Calculated properties

pristine Ru(0001) against a methylated amorphous SiO2 model of SiOCH bearing 2.8 Si-CH3 and 1.4 OH groups per nm², initial uptake of bis(acetylacetonato)dicarbonylruthenium after the inhibitor aniline (100 Pa; a full layer wherever it stays), precursor at 10 Pa by transition-state theory on optB88-vdW//r2SCAN+rVV10 (no better than guessing on published processes) (remark: r2SCAN+rVV10 missed its lab check on sticking probabilities; first steps on ideal surfaces, not a film's selectivity; one patch of a glass that a learned potential made; the limits are for a further step that takes 1 s or no time; the slab may have a lower form; this approach missed its lab check on selectivity; uptake on Ru(0001) may be too high; uptake on SiOCH is rough) => lower limit of log10 of the uptake rate on Ru(0001) over that on SiOCH (150 °C) 6.4, lower limit of log10 of the uptake rate on Ru(0001) over that on SiOCH (350 °C) 5.3, upper limit of log10 of the uptake rate on Ru(0001) over that on SiOCH (150 °C) 9.2, upper limit of log10 of the uptake rate on Ru(0001) over that on SiOCH (350 °C) 7.4